DFT results

Within OFR2, Mg2Zr3N5 (magnesium zirconium nitride) (space group C2/m, No. 12) is found to have a net magnetic moment of 0.0 μB per atom.